cubic Zr2CuTe4 (Fd-3m, cubic) by r²SCAN+rVV10 (remark: metallic, and in good metals electrons carry most of the heat) → ratio of bulk modulus to shear modulus 3.13, longitudinal sound velocity 3.86 km/s, v_t 1.83 km/s, mean sound velocity v_m 2.06 km/s, Debye temperature (Θ_D) 201 K, minimum lattice contribution to the thermal conductivity 0.45 W/m·K
rhombohedral SnInTe2 (R-3m, rhombohedral) by r²SCAN+rVV10 → mean Bader atomic volume of indium 23.4 Å^3, mean Bader atomic volume of tin 25.4 Å^3, mean Bader atomic volume of tellurium 36.9 Å^3